transition-state theory on optB88-vdW//r²SCAN+rVV10 (no better than guessing on published processes) run on bare Ru(0001) versus α-cristobalite SiO2(101) with 4.9 single silanols per nm², initial uptake of (1-ethyl-1,4-cyclohexadiene)(ethylbenzene)ruthenium with no inhibitor, partial pressure of the precursor: 10 Pa (remark: r2SCAN+rVV10 missed its lab check on sticking probabilities; first steps on ideal surfaces, not a film's selectivity; the limits are for a further step that takes 1 s or no time; this approach missed its lab check on selectivity; uptake on Ru(0001) may be too high; uptake on hydroxylated cristobalite is rough) finished: lower limit of log10 of the uptake rate on Ru(0001) over that on hydroxylated cristobalite (150 °C) = 4.5, lower limit of log10 of the uptake rate on Ru(0001) over that on hydroxylated cristobalite (250 °C) = 4.9, lower limit of log10 of the uptake rate on Ru(0001) over that on hydroxylated cristobalite (350 °C) = 5.1, upper limit of log10 of the uptake rate on Ru(0001) over that on hydroxylated cristobalite (150 °C) = 12.1, upper limit of log10 of the uptake rate on Ru(0001) over that on hydroxylated cristobalite (250 °C) = 12.4, upper limit of log10 of the uptake rate on Ru(0001) over that on hydroxylated cristobalite (350 °C) = 11.4